{"compound": "amorphous InGaZnO4", "system": "O atom (bonded to 1 Ga and 2 Zn; to 1 In, 1 Ga and 2 Zn without the defect; 3.53 Å from the defect) at interstitial H (charge -1; as H on metal; nearest metals In at 1.8 Å, In at 2.0 Å, Ga at 2.7 Å, Zn at 2.7 Å and Zn at 3.0 Å)", "method": "DFT-r2SCAN", "remark": "such values missed their lab check; a learned potential made the glass; usually not the lowest form at this charge; includes a lasting rearrangement of the glass; the sign means little, as η is near 1", "¹⁷O quadrupolar coupling constant C_Q [MHz]": 3.47, "EFG asymmetry parameter η": 0.99}